Calculated properties

CrPd6Al [Cmmm, no. 65] was studied in r²SCAN, where its Cr 3d contribution to N(EF) in states per eV per Cr atom equals 1.49, its Pd 4d contribution to N(EF) in states per eV per Pd atom equals 0.55 and its Al 3p contribution to N(EF) in states per eV per Al atom equals 0.18.
Within r²SCAN, Mn3Fe [P4/mmm, no. 123] is found to have a Mn 3d contribution to N(EF) in states per eV per Mn atom of 0.34 and a Fe 3d contribution to N(EF) in states per eV per Fe atom of 0.48.
Within r2SCAN+rVV10, NiIr3Sb12 [R-3, no. 148] is found to have a Ni 3d contribution to N(EF) in states per eV per Ni atom of 0.77, an Ir 5d contribution to N(EF) in states per eV per Ir atom of 0.25, a Sb 5s contribution to N(EF) in states per eV per Sb atom of 0.057 and a Sb 5p contribution to N(EF) in states per eV per Sb atom of 0.17.
ZrNbPt4 [C2/m, no. 12] was studied in r²SCAN, where its Zr 4d contribution to N(EF) in states per eV per Zr atom equals 0.32, its Nb 4d contribution to N(EF) in states per eV per Nb atom equals 0.49 and its Pt 5d contribution to N(EF) in states per eV per Pt atom equals 0.11.
La2ScZrP4 [P2/m, no. 10] was studied in r²SCAN, where its La 5d contribution to N(EF) in states per eV per La atom equals 0.28, its La 4f contribution to N(EF) in states per eV per La atom equals 0.061, its Sc 3d contribution to N(EF) in states per eV per Sc atom equals 0.24, its Zr 4d contribution to N(EF) in states per eV per Zr atom equals 0.51 and its P 3p contribution to N(EF) in states per eV per P atom equals 0.080.
CaRhPtGe2 [I-4m2, no. 119] was studied in r²SCAN, where its Ca 3d contribution to N(EF) in states per eV per Ca atom equals 0.30, its Rh 4d contribution to N(EF) in states per eV per Rh atom equals 0.81, its Pt 5d contribution to N(EF) in states per eV per Pt atom equals 0.44, its Ge 4s contribution to N(EF) in states per eV per Ge atom equals 0.026 and its Ge 4p contribution to N(EF) in states per eV per Ge atom equals 0.37.
Ce6CO5 [C2/m, no. 12] was studied in r²SCAN, where its Ce 5d contribution to N(EF) in states per eV per Ce atom equals 0.43, its Ce 4f contribution to N(EF) in states per eV per Ce atom equals 1.28, its C 2p contribution to N(EF) in states per eV per C atom equals 0.055 and its O 2p contribution to N(EF) in states per eV per O atom equals 0.021.
Sr8Au3In4N5 [Immm, no. 71] was studied in r²SCAN, where its Sr 4d contribution to N(EF) in states per eV per Sr atom equals 0.093, its Au 5d contribution to N(EF) in states per eV per Au atom equals 0.023, its In 5s contribution to N(EF) in states per eV per In atom equals 0.019, its In 5p contribution to N(EF) in states per eV per In atom equals 0.43 and its N 2p contribution to N(EF) in states per eV per N atom equals 0.051.
Within r²SCAN, diplatinum silicide [I4/mmm, no. 139] is found to have a Pt 5d contribution to N(EF) in states per eV per Pt atom of 0.17 and a Si 3p contribution to N(EF) in states per eV per Si atom of 0.20.
Within r²SCAN, Ti3CSe [Cmcm, no. 63] is found to have a Ti 3d contribution to N(EF) in states per eV per Ti atom of 0.62, a C 2p contribution to N(EF) in states per eV per C atom of 0.057 and a Se 4p contribution to N(EF) in states per eV per Se atom of 0.071.
Within r²SCAN, Mg2Ag3Al [Cmmm, no. 65] is found to have an Ag 4d contribution to N(EF) in states per eV per Ag atom of 0.030 and an Al 3p contribution to N(EF) in states per eV per Al atom of 0.35.
Ba4SrAu4 [C2/m, no. 12] was studied in r²SCAN, where its Ba 5d contribution to N(EF) in states per eV per Ba atom equals 0.79, its Sr 4d contribution to N(EF) in states per eV per Sr atom equals 0.51 and its Au 5d contribution to N(EF) in states per eV per Au atom equals 0.023.